- HfSiO4 in I41/amd, Ti on Hf's site, net spin 0 μB at charge 0 and 1 μB at charge -1: HSE (remark: such energies were too low in their lab check) vertical photoluminescence energy for electron capture at charge 0 2.49 eV, E_abs for electron photoemission to the conduction band from q = -1 (vertical) 4.41 eV, vertical emission energy for radiative hole capture at charge state -1 2.84 eV, optical ionization energy (vertical) for hole detrapping from charge 0 4.75 eV
- wurtzite zinc(II) oxide, B substituting for O (B_O), q = +3, B relaxed off-site to a vacancy–interstitial-like geometry, no electron–phonon scattering, defect density 1e20 cm⁻³: PBEsol (partly with r2SCAN force constants) + T-matrix and Boltzmann transport (remark: the same calculation in r2SCAN missed its lab check on dopants that give free carriers; the defect's scattering is probably a little low; from a small supercell, whose images affect the defect strongly; the longest shear waves are probably too slow; the force constants are rough) mean phonon-defect scattering rate τ⁻¹ at a frequency of 0.5 THz 0.30 ns⁻¹, mean phonon-defect scattering rate τ⁻¹ at a frequency of 1 THz 4.7 ns⁻¹
- aluminum arsenide in F-43m, tensile loading in the [211] direction, uniaxial stress state: GGA-PBEsol (remark: not checked against measurements) critical engineering strain εc at peak tensile stress 20 %
- zirconium monocarbide in Fm-3m, Zr vacancy diffusion, self-diffusion: PBEsol on r2SCAN geometries (remark: not checked against measurements; a lower resting form isn't counted; activation energies built on it missed their lab check) Em (3D) 4.62 eV
- Ta3N5 in the amorphous state, reaction Ta-N + NH3 → Ta-NH2 + H-N of one molecule with one Ta-N bond, one bond selected for low ETS, r = 1.97 Å, CN(attacked Ta) = 5 N, CN(leaving N) = 3 Ta, θ(Ta–N–Ta) = 100° and 135° relative to the bond: transition-state theory on r2SCAN+rVV10 (remark: not checked against measurements; a learned potential made the glass; other bonds change too; may be several orders of magnitude too high; the search is unsure in glasses with a metal; includes the molecule's move from another atom, where it may react more easily; the attacked bond doesn't fully break; no tunnelling or back reaction) decadic logarithm of the rate coefficient in s⁻¹ for a molecule in the site neighbouring the bond at 25 °C 6.3
- β-Si3N4 (0001) facet functionalized with OH at 6.0/nm² and NH at 6.0/nm², adsorbed product of the step O-H* + ZnEt2 → O-ZnEt* + C2H6, at a coverage of 0.67/nm²: r2SCAN on r2SCAN+rVV10 geometries (remark: the surface is metastable, as it has a lower form; the product may have lower forms) change in the vacuum energy level from the adsorbate-free to the adsorbate-covered surface -0.34 eV
- ordered Mg0.5Zn0.5Se in P-4m2, Er substituting for Mg (Er_Mg), ordered alloy: DD-RSH-CAM (remark: a charge may not be stable; the carriers may be the host's own; this method missed its lab check; 4f levels left out) (+/−) charge transition level above the VBM 3.70 eV, (+/−) charge transition level below the CBM 0.05 eV
- wurtzite AlN with 12.5% Be and 12.5% Zr on the cation sublattice, cell relaxed to zero stress, single Al36Be6Zr6N48 SQS, all units switched together via the layered hexagonal phase: r²SCAN (remark: the same calculation in r2SCAN+rVV10 missed its lab check; real films switch at far lower fields) intrinsic switching field from the maximum slope of the energy path, forward 21.7 MV/cm, backward intrinsic coercive field (maximum-slope estimate from the switching path) 22.2 MV/cm
- Si–O bond-breaking reaction of the SiO2 model cluster Si(OH)F2-OSi(OH)3 with HF and H3PO4 in water, associative route in 1 M pre-associated etchant with 3 extra explicit solvent waters: LC-ωPBE-D3(BJ)/SMD//B3LYP-D4 (remark: this method missed its lab check) Gibbs energy change ΔG for forming the prereaction complex from the separated reactants at 25 °C 12.7 kJ/mol, Gibbs free energy difference ΔG at 25 °C of transition state 1 (Si-F formation accompanied by H transfer) with respect to the sum of the isolated reactants 35.2 kJ/mol, Gibbs free energy of the first intermediate (adduct) relative to the separated reactants at 25 °C 2.1 kJ/mol, free energy of intermediate 2 (an adduct) with respect to the isolated reactants at 25 °C 39.1 kJ/mol, free energy at 25 °C of the third activated complex (cleavage of the Si-O bond) with the separated reactants taken as zero 41.5 kJ/mol, free energy of the product complex with respect to the isolated reactants at 25 °C 36.3 kJ/mol
- ligand redistribution MoO2Cl2(g) + In(CH3)3(g) → MoO2(CH3)Cl(g) + In(CH3)2Cl(g): PBE0-D3(BJ)//ωB97X-D3(BJ) (remark: not checked against measurements; DFT didn't confirm the whole path; part of the path wasn't followed, so the barrier may be higher) enthalpy of activation at 298 K measured from the separated reactants along the singlet path -5.4 kJ/mol
- NbCl5(ads) on bare monoclinic-phase HfO2(-111), coverage 0.76 per nm², reacted: split into NbCl4 (on Hf and O) and Cl (on Hf), 1 Nb-Cl bond opened: RPBE-D3//r2SCAN+rVV10 (remark: not checked against measurements; other products may be lower) reactive adsorption energy relative to the gas-phase molecule (negative = exothermic) -2.86 eV
- 4H-silicon carbide, Cd substituting for Si (Cd_Si), 4H polytype, -2 charge state at the silicon h site: PBEsol (partly with r2SCAN force constants) + T-matrix (remark: not checked against measurements; the defect's scattering is probably a little low; a charged defect's resonance can depend on the cell's size; from a small supercell, whose images affect the defect strongly) first (lowest) phonon-scattering resonance frequency, from phase shifts, whether sharp or broad 3.9 THz
- the reaction Si2H6* + F* → SiH3SiH2* + HF* on Ru(0001) precovered with 11.8 F per nm², 1.02 nm² cell: RPBE//rev-vdW-DF2 (remark: an adsorbed state may be short-lived; only an estimate, as no saddle converged) reverse barrier referenced to the products adsorbed separately 2.40 eV
- otherwise H-covered Si(001)-2×1, band of the Ge-Si stretch of SiH3 bonded to Ge (one mode per cell) at the reacting site after the step SiH3Cl(g) → SiH3* + Cl* (at the two atoms of one dimer (bare Ge and bare Ge)), 2.4 nm² cell: r2SCAN+rVV10 (remark: the product may have lower forms) average bond length for the stretching mode 2.379 angstrom, longitudinal interatomic force constant (Cartesian IFC) of the bond 8.4 eV/Å²
- HfZrO4 in Pc, C on O's site, on the O site with 1 Hf + 2 Zr neighbours at a mean 2.11 Å, net spin 1 μB at charge +1 and 0 μB at charge 0, in a metastable form at charge +1: DD-r2SCAN + one-dimensional multiphonon theory with HSE06 coupling (remark: one charge is never the lowest (negative U); other routes probably dominate; depends on where the coupling is taken; such values missed their lab check badly, and real capture can be far faster) direct NMP electron capture cross section, 300 K, charge state +1 1.7e-21 cm²
- polar orthorhombic (Pca21) Hf0.75Zr0.25O2 with Ti on 3.12% of the cation sites, stress-free, one quasi-random Hf23Zr8TiO64 cell, single domain, axis 1 the long one and 3 along the polarization as counted from fluorite: GGA-PBEsol (remark: not checked against measurements) e33 -1.47 C/m2, e31 -1.84 C/m2, e32 -1.64 C/m2, e15 -0.32 C/m2, e24 0.72 C/m2